Simulation summary

## alpha-Al2O3, Hf_Al–Ga_Al pair, q = 0, S = 1/2, approximately C3 symmetry
PBEsol on HSE06 geometries results
remark: this charge is never the stable one
total spin population on the Al atoms: 0.03 electrons
total spin population on the Ga atoms: 0.31 electrons
total spin population on the Hf atoms: 0.20 electrons
total spin population on the O atoms: 0.47 electrons

## wurtzite AlN in P63mc, Y on Al's site next to interstitial H, charge 0, spin 1/2, about Cs symmetry
DD-PBE0 on HSE06 geometries results
remark: this charge is never the stable one
total spin population on the Al atoms: 0.06 electrons
total spin population on the H atoms: 0.53 electrons
total spin population on the N atoms: 0.40 electrons
total spin population on the Y atoms: 0.02 electrons